With rev-vdW-DF2, we obtain for the reaction Ti(N(CH3)2)(NH2)* → Ti(N(CH3)2)* + NH2* on N/Ti-terminated TiN(100) (remark: the saddle has no imaginary mode on a rigid slab) a d_TS(Ti-N), breaking bond of 3.37 Å, a q_Bader(ads) at the TS of -0.29 e and a ZPE difference between transition state and initial state of -0.01 eV.